First-principles data

Co diffusion by exchange with a vacancy in NbSi2 (space group P6_222) (on Si's site, paired with a vacancy of Si) was studied in RPBE on r2SCAN geometries (remark: the same calculation in r2SCAN missed its lab check), where its diffusion activation energy at constant vacancy concentration equals 0.52 eV.

Within PBEsol on r2SCAN geometries, Mg diffusion by exchange with a vacancy in NTa2 (space group P-31m) (on Ta's site, paired with a vacancy of Ta) (remark: the same calculation in r2SCAN missed its lab check) is found to have a diffusion activation energy at constant vacancy concentration of 3.81 eV.

Nb diffusion by exchange with a vacancy in MoN (space group Pnma) (on Mo's site, paired with a vacancy of Mo, axes b < c < a) was studied in r²SCAN (remark: this method missed its lab check; the perfect host can distort, which makes this less sure), where its diffusion activation energy at constant vacancy concentration equals 2.65 eV.

Within RPBE on r2SCAN geometries, vanadium diffusion by exchange with a vacancy in RhSi (space group Pnma) (on Rh's site, paired with a vacancy of Rh, axes b < a < c) (remark: the same calculation in r2SCAN missed its lab check; an upper bound) is found to have a diffusion activation energy at constant vacancy concentration of 2.47 eV.

La diffusion by exchange with a vacancy in AlOs (space group Pm-3m) (starting from La on Os's site and a vacancy of Os, whose lowest pair has La moved to Al's site) was studied in RPBE on r2SCAN geometries (remark: the same calculation in r2SCAN missed its lab check; an upper bound), where its diffusion activation energy at constant vacancy concentration equals 2.38 eV.

Within optB86b-vdW on r2SCAN geometries, Sb diffusion by exchange with a vacancy in AlNTi2 (space group P6_3/mmc) (on Al's site, paired with a vacancy of Al) (remark: the same calculation in r2SCAN missed its lab check) is found to have a diffusion activation energy at constant vacancy concentration of 0.37 eV.

Fe diffusion by exchange with a vacancy in HfN (space group Fm-3m) (on Hf's site, paired with a vacancy of Hf) was studied in PBEsol on r2SCAN geometries (remark: the same calculation in r2SCAN missed its lab check), where its diffusion activation energy at constant vacancy concentration equals 3.12 eV.

Fe diffusion by exchange with a vacancy in NTa (space group P-6m2) (on N's site, paired with a vacancy of N) was studied in optB86b-vdW on r2SCAN geometries (remark: the same calculation in r2SCAN missed its lab check; may not be converged with the cell's size; a lower path may be missing), where its diffusion activation energy at constant vacancy concentration equals 1.48 eV.

Within PBEsol on r2SCAN geometries, vanadium diffusion by exchange with a vacancy in Si3Ti5 (space group P6_3/mcm) (on Ti's site, paired with a vacancy of Ti) (remark: the same calculation in r2SCAN missed its lab check) is found to have a diffusion activation energy at constant vacancy concentration of 3.06 eV.

Within PBEsol on r2SCAN geometries, Ga diffusion by exchange with a vacancy in NV2 (space group P-31m) (on V's site, paired with a vacancy of V) (remark: the same calculation in r2SCAN missed its lab check) is found to have a diffusion activation energy at constant vacancy concentration of 2.49 eV.

Within optB86b-vdW on r2SCAN geometries, Ru diffusion by exchange with a vacancy in Al3Nb (space group I4/mmm) (starting from Ru on Al's site and a vacancy of Al, whose lowest pair has Ru moved to Nb's site) (remark: the same calculation in r2SCAN missed its lab check) is found to have a diffusion activation energy at constant vacancy concentration of 1.10 eV.

Within r²SCAN, Nb diffusion by exchange with a vacancy in AlMo3 (space group Pm-3n) (on Mo's site, paired with a vacancy of Mo) (remark: this method missed its lab check; an upper bound) is found to have a diffusion activation energy at constant vacancy concentration of 3.48 eV.

Na diffusion by exchange with a vacancy in AlCTa2 (space group P6_3/mmc) (on Al's site, paired with a vacancy of Al) was studied in optB86b-vdW on r2SCAN geometries (remark: the same calculation in r2SCAN missed its lab check), where its diffusion activation energy at constant vacancy concentration equals 0.95 eV.

In diffusion by exchange with a vacancy in RuTi (space group Pm-3m) (on Ru's site, paired with a vacancy of Ru) was studied in r²SCAN (remark: this method missed its lab check; a structure wasn't relaxed in its final electronic state; an upper bound), where its diffusion activation energy at constant vacancy concentration equals 4.12 eV.

Os diffusion by exchange with a vacancy in MoSi2 (space group I4/mmm) (on Mo's site, paired with a vacancy of Mo) was studied in r²SCAN (remark: this method missed its lab check; may not be converged with the cell's size; an upper bound), where its diffusion activation energy at constant vacancy concentration equals 6.12 eV.

Within RPBE on r2SCAN geometries, Pd diffusion by exchange with a vacancy in Si2W (space group I4/mmm) (on Si's site, paired with a vacancy of Si) (remark: the same calculation in r2SCAN missed its lab check; may not be converged with the cell's size) is found to have a diffusion activation energy at constant vacancy concentration of 0.74 eV.

Sn diffusion by exchange with a vacancy in IrSi (space group Pnma) (on Si's site, paired with a vacancy of Si, axes b < a < c) was studied in RPBE on r2SCAN geometries (remark: the same calculation in r2SCAN missed its lab check; an upper bound), where its diffusion activation energy at constant vacancy concentration equals 0.98 eV.

Ge diffusion by exchange with a vacancy in CNb (space group Fm-3m) (on Nb's site, paired with a vacancy of Nb) was studied in r²SCAN (remark: this method missed its lab check), where its diffusion activation energy at constant vacancy concentration equals 3.99 eV.

Within PBEsol on r2SCAN geometries, Sb migration by the vacancy mechanism in Ti2CN (space group I41/amd) (an ordered alloy, on Ti's site, paired with a vacancy of Ti) (remark: the same calculation in r2SCAN missed its lab check) is found to have a diffusion activation energy at constant vacancy concentration of 4.09 eV.

Within RPBE on r2SCAN geometries, Bi migration by the vacancy mechanism in W2C (space group P-31m) (on W's site, paired with a vacancy of W) (remark: the same calculation in r2SCAN missed its lab check) is found to have a diffusion activation energy at constant vacancy concentration of 1.98 eV.

Ge migration by the vacancy mechanism in Ti3SiC2 (space group P63/mmc) (on Si's site, paired with a vacancy of Si) was studied in PBEsol on r2SCAN geometries (remark: the same calculation in r2SCAN missed its lab check), where its diffusion activation energy at constant vacancy concentration equals 0.76 eV.

Within RPBE on r2SCAN geometries, Sb diffusion by exchange with a vacancy in Al3Ru2 (space group I4/mmm) (on Al's site, paired with a vacancy of Al) (remark: the same calculation in r2SCAN missed its lab check; an upper bound) is found to have a diffusion activation energy at constant vacancy concentration of 0.86 eV.

Within optB86b-vdW on r2SCAN geometries, Sc diffusion by exchange with a vacancy in N3Nb4 (space group I4/mmm) (on Nb's site, paired with a vacancy of Nb) (remark: the same calculation in r2SCAN missed its lab check) is found to have a diffusion activation energy at constant vacancy concentration of 3.65 eV.

Sb migration by the vacancy mechanism in Ni2Si (space group Pnma) (starting from Sb on Ni's site and a vacancy of Ni, whose lowest pair has Sb moved to Si's site, axes b < a < c) was studied in RPBE on r2SCAN geometries (remark: the same calculation in r2SCAN missed its lab check; an upper bound), where its diffusion activation energy at constant vacancy concentration equals 0.65 eV.

Within RPBE on r2SCAN geometries, Ir diffusion by exchange with a vacancy in MoP (space group P-6m2) (on Mo's site, paired with a vacancy of Mo) (remark: the same calculation in r2SCAN missed its lab check; a structure wasn't relaxed in its final electronic state; a saddle isn't fully relaxed; an upper bound) is found to have a diffusion activation energy at constant vacancy concentration of 3.43 eV.

Within optB86b-vdW on r2SCAN geometries, Ti migration by the vacancy mechanism in Ni3Si (space group Pm-3m) (on Ni's site, paired with a vacancy of Ni) (remark: the same calculation in r2SCAN missed its lab check; an upper bound) is found to have a diffusion activation energy at constant vacancy concentration of 0.85 eV.

Within PBEsol on r2SCAN geometries, Sn migration by the vacancy mechanism in NbN (space group P-6m2) (on N's site, paired with a vacancy of N) (remark: the same calculation in r2SCAN missed its lab check; an upper bound) is found to have a diffusion activation energy at constant vacancy concentration of 3.16 eV.

Within r²SCAN, Nb diffusion by exchange with a vacancy in AlRh (space group Pm-3m) (on Rh's site, paired with a vacancy of Rh) (remark: this method missed its lab check; an upper bound) is found to have a diffusion activation energy at constant vacancy concentration of 3.54 eV.

Hf diffusion by exchange with a vacancy in NiSi (space group Pnma) (on Ni's site, paired with a vacancy of Ni, axes b < a < c) was studied in r²SCAN (remark: this method missed its lab check; an upper bound), where its diffusion activation energy at constant vacancy concentration equals 1.37 eV.

Ge migration by the vacancy mechanism in ZrC (space group Fm-3m) (on Zr's site, paired with a vacancy of Zr) was studied in PBEsol on r2SCAN geometries (remark: the same calculation in r2SCAN missed its lab check; a lower path may be missing), where its diffusion activation energy at constant vacancy concentration equals 1.88 eV.

Sb diffusion by exchange with a vacancy in Mo3Si (space group Pm-3n) (on Mo's site, paired with a vacancy of Mo) was studied in optB86b-vdW on r2SCAN geometries (remark: the same calculation in r2SCAN missed its lab check; an upper bound), where its diffusion activation energy at constant vacancy concentration equals 1.30 eV.

In migration by the vacancy mechanism in VN (space group P-6m2) (starting from In on N's site and a vacancy of N, whose lowest pair has In moved to V's site) was studied in RPBE on r2SCAN geometries (remark: the same calculation in r2SCAN missed its lab check; a structure wasn't relaxed in its final electronic state; an upper bound), where its diffusion activation energy at constant vacancy concentration equals 2.25 eV.